At the PET-OMAD-S (machine-learned potential) level, tetragonal Ga2Se2Te (space group No. 109) (-1% uniaxial strain along [001]) shows an energy relative to the unstrained cell of 0.263 meV/atom and a uniaxial stress, positive in tension of -0.284 GPa.
At the r2SCAN level, hexagonal Zr2ZnC (space group No. 194) shows a density of 6.314 g/cm³, a mean distance to the nearest neighbour of 2.476 Å, a lattice constant a of 3.313 Å, a lattice constant c of 14.38 Å and a mean distance from the Zn site to its 12 nearest neighbours of 3.159 Å.
According to PBEsol, cubic Mg3PBr3 (space group No. 221) has a hole mass (harmonic mean over directions) of 0.536 m_e, a shear modulus (Hill average) of 33.29 GPa, a Young's modulus (Hill average) of 81.88 GPa, an elastic constant C11 of 101.0 GPa and an elastic constant C12 of 25.27 GPa.
At the MS0 level, Cs2Sb2SeTe3 (space group P1) shows a volume of 47.7 Å³ per atom.
At the r2SCAN level, hexagonal Ni3In2Sn (space group No. 191) shows a formation energy of -0.22 eV per atom.
At the HSE06+D3(BJ) level, trigonal In5GaSe3S3 (space group No. 156) shows an electron effective mass of 0.15 electron masses.
According to r2SCAN, BaCaH2O2At2 (space group Cm) has a formation energy of -2.02 eV per atom.
According to r2SCAN+rVV10, Zr2SnS6 (space group C2/m) has a volume of 23.1 Å³ per atom.
At the evGW0@r2SCAN level, orthorhombic K3AgCl4 (space group No. 65) shows a calculated smallest direct gap of 5.990 eV.
According to PET-OMAD-S (machine-learned potential), rhombohedral Lu2SiSe (space group No. 166) (remark: without LO-TO splitting) has a highest zone-center phonon of 296 cm⁻¹.
According to r2SCAN, rhombohedral Zn2AlBiO6 (space group No. 146) has a calculated band gap of 1.42 eV.
According to r2SCAN, orthorhombic Ga3NSb2 (space group No. 25) has a calculated band gap of 0.00 eV.
At the r2SCAN level, AuCd-type NbPt shows a density of states within about 0.2 eV of the Fermi level of 0.822 states/eV per atom, a mean Fermi velocity of 4.321 10⁵ m/s, a Drude plasma energy (mean over directions) of 5.784 eV and a resistivity times mean free path, ρλ (mean over directions) of 8.627 10⁻¹⁶ Ω m².
At the r2SCAN level, monoclinic Tl2TeSeO6F2 (space group No. 6) shows a formation energy of -1.12 eV per atom.
At the r2SCAN level, CaAu4Sb2 (space group R-3m) shows a density of states within about 0.2 eV of the Fermi level of 0.196 states/eV per atom.
At the HSE06 level, monoclinic Cs3Ag2AuCl6 (space group No. 12) shows a lowest optical phonon at the zone centre (negative if imaginary) of 16.87 cm⁻¹.